At the LAK level, Ni2Ga [P63/mmc] (r2SCAN structure) (remark: the lattice has imaginary phonons at 295 K in one or more functionals) shows a ⟨v_F⟩ of 4.92 ×10⁵ m/s.
According to transition-state theory on r²SCAN+rVV10, the reaction Si-O + H2O → Si-OH + H-O of one molecule with one Si-O bond in amorphous Zn2SiO4 (at one 1.66 Å bond picked as typical, with the attacked Si bonded to 4 O, and the leaving O to 2 Si and 1 Zn at angles of 120° and 121° to the bond) (remark: not checked against measurements; a learned potential made the glass; other bonds change too; the highest of 2 saddles; includes the molecule's move from another atom, where it may react more easily; rough, as the saddle's unstable mode wasn't resolved; no tunnelling or back reaction) has a base-10 logarithm of the ZPE-inclusive rate prefactor in s⁻¹ at 25 °C of 12.9, a base-10 logarithm of the ZPE-inclusive rate prefactor in s⁻¹ at 400 °C of 12.7 and a base-10 logarithm of the ZPE-inclusive rate prefactor in s⁻¹ at 900 °C of 12.6.